Simulation summary

- La2Sc4Si3O2 (I4/mmm): r2SCAN CIELAB lightness L* 71, a* value -1, color parameter b* 2, C* 2
- AgZnInF₆ (P3̄1c): r2SCAN electron occupation of the 4d subshell per silver atom 10, barycentre of the filled part of the Ag 4d band referenced to the valence band edge E_v -0.58 eV, electron occupation of the 3d subshell per zinc atom 10, barycentre of the filled part of the Zn 3d band referenced to the valence band edge E_v -4.55 eV, electron occupation of the 5s subshell per indium atom 0.4, barycentre of the filled part of the In 5s band referenced to the valence band edge E_v -6.64 eV